A Pt-for-Pd substitution (next to 3 Ga, 4 Pd, 3 Sc and 1 Zr) in ScZrPd$_4$Ga$_2$ (#187) (1 out of 16) was studied in PET-OMat-S (machine-learned potential), where its substitution energy equals -0.44 eV.
Within HSE06 hybrid DFT, a neutral Co-on-Ru antisite (site 3 of 4) in Ru$_6$CoCuAl$_8$ (#123) (32-atom supercell, elemental reference states) (remark: doubtful: it includes the strain energy of another functional's geometry) is found to have a formation energy of 0.95 eV.